{"formula": "the gas-phase dissociation Hf(OMe)3(OSiMe3) → Hf(OMe)3 + OSiMe3", "xc": "PBE0-D3(BJ)//ωB97X-D3(BJ)", "remark": "not checked against measurements", "energy required to break the bond at T = 0 K [eV]": 5.78}
{"formula": "gas-phase dissociation CuCp(CO) → Cu(CO) + Cp", "xc": "CCSD(T)//ωB97X-D3(BJ)", "remark": "not checked against measurements", "energy required to break the bond at T = 0 K [eV]": 4.31}
{"formula": "GeCl4(NH3)(g) dissociating to GeCl4(g) and NH3(g)", "xc": "CCSD(T)//ωB97X-D3(BJ)", "remark": "not checked against measurements", "energy required to break the bond at T = 0 K [eV]": 0.10}
{"formula": "the gas-phase dissociation Mg(EtCp)(OH) → Mg(OH) + EtCp", "xc": "PBE0-D3(BJ)//ωB97X-D3(BJ)", "remark": "not checked against measurements", "energy required to break the bond at T = 0 K [eV]": 3.31}
{"formula": "gas-phase dissociation La(NH2)(OEt)2 → La(NH2)(OEt) + OEt", "xc": "ωB97M-V//ωB97X-D3(BJ)", "remark": "not checked against measurements; a structure keeps a stray imaginary mode", "energy required to break the bond at T = 0 K [eV]": 4.71}
{"formula": "the gas-phase dissociation S(OEt)2 → S(OEt) + OEt", "xc": "B2GP-PLYP-D3(BJ)//ωB97X-D3(BJ)", "remark": "not checked against measurements; a structure keeps a stray imaginary mode", "energy required to break the bond at T = 0 K [eV]": 2.64}
{"formula": "gas-phase dissociation InMe2(NEtMe) → InMe2 + NEtMe", "xc": "CCSD(T)//ωB97X-D3(BJ)", "remark": "not checked against measurements", "energy required to break the bond at T = 0 K [eV]": 2.80}
{"formula": "gas-phase dissociation Mg(EtCp)(NH2) → Mg(NH2) + EtCp", "xc": "PBE0-D3(BJ)//ωB97X-D3(BJ)", "remark": "not checked against measurements", "energy required to break the bond at T = 0 K [eV]": 3.36}
{"formula": "the gas-phase dissociation GaF3(NHMe2) → GaF3 + HNMe2", "xc": "CCSD(T)//ωB97X-D3(BJ)", "remark": "not checked against measurements", "energy required to break the bond at T = 0 K [eV]": 1.90}
{"formula": "gas-phase dissociation TePhCl → TeCl + Ph", "xc": "r²SCAN-D4//ωB97X-D3(BJ)", "remark": "not checked against measurements", "energy required to break the bond at T = 0 K [eV]": 2.49}
{"formula": "gas-phase dissociation Cr(CO)5(SMe2) → Cr(CO)5 + Me2S", "xc": "r²SCAN-D4//ωB97X-D3(BJ)", "remark": "not checked against measurements", "energy required to break the bond at T = 0 K [eV]": 1.49}
{"formula": "gas-phase dissociation Ti(iPr)Cl3 → Ti(iPr)Cl2 + Cl", "xc": "CCSD(T)//ωB97X-D3(BJ)", "remark": "not checked against measurements; some of this molecule's thresholds have a large triples correction", "energy required to break the bond at T = 0 K [eV]": 4.42}